{"compound": "zinc-blende Si0.5Ge0.5", "space_group": "F-43m, #216", "system": "O_i–O_i complex, an ordered alloy, charge 0, atom: O with 1 Si at 1.61 Å and 1 Ge at 1.82 Å, part of the defect", "method": "PBEsol ΔSCF on r2SCAN geometries", "remark": "such values missed their lab check; one k-point can split like atoms by about 0.3 eV", "O 1s binding energy minus that of interstitial oxygen in charge state 0 [eV]": 0.19}
{"compound": "amorphous In-Ga-O with In:Ga = 2:1", "system": "O atom (bonded to 2 In and 1 Ga; 3.74 Å from the defect) at an O vacancy (charge +2; the missing O was bonded to 1 In and 2 Ga; nearest metals Ga at 2.3 Å, Ga at 2.4 Å, In at 2.4 Å, Ga at 3.1 Å and Ga at 3.1 Å)", "method": "HSE06 on r2SCAN geometries", "remark": "such values missed their lab check; a learned potential made the glass; the structure isn't a minimum in HSE06; includes a lasting rearrangement of the glass", "electric quadrupole coupling constant C_Q of the O-17 nucleus [MHz]": 3.24}